DFT results

Within MACE-MPA-0+D3(BJ) (machine-learned potential), Zn replacing In in Ga3 In1 S2 Se2 [P3m1] (substituted fraction x = 1/4) is found to have a substitutional energy of 0.04 eV.
Within PET-MAD-S 1.6 (machine-learned potential), Zn replacing Ga (next to 8 Ga and 4 Ta) in Ga6 Nb1 Ta1 [P4/mmm] (substituted fraction x = 1/24) is found to have a substitutional energy of 0.00 eV.